r²SCAN gives orthorhombic Au2PtSr6 (Pnnm) an atomic volume of 41 Å³ per atom.